We ran DFT (r2SCAN) on Y4CuAg2In (R-3m) and found that its formation energy is -0.39 eV per atom.

We ran PET-MAD-S 1.6 (machine-learned potential) on Ba2PtNiS6 (Fm-3m) (under an applied pressure of 1 GPa) and found that its volume is 21.1 Å³ per atom.

We ran DFT-PBEsol on YAu4Ag2 (I4/mmm) (+2% biaxial strain in the (001) plane) and found that its density of states within about 0.2 eV of the Fermi level is 0.513 states/eV per atom, its energy relative to the unstrained cell is 8.535 meV/atom and its mean in-plane stress, positive in tension is 3.701 GPa.

We ran DFT-PBEsol on MoRuCo (P21/m) and found that its volume is 12.9 Å³ per atom.

When Hf2CrSi6 (C222) is calculated with DFT (LDA), the density of states within about 0.2 eV of the Fermi level is 0.322 states/eV per atom.

We ran DFT-PBEsol on CsMnOSe (P4/nmm) (in the TlMnOSe lattice) and found that its density of states within about 0.2 eV of the Fermi level is 0.618 states/eV per atom, its spin polarisation near the Fermi level is 79.66 % and its largest spin moment on one atom is 3.434 μB.

When Fe4Ni2InGa (P-4m2) is calculated with DFT (r2SCAN), the volume is 12.6 Å³ per atom.

When CsMgZn3As3 (Pmm2) is calculated with DFT (r2SCAN), the electron effective mass is 0.22 electron masses.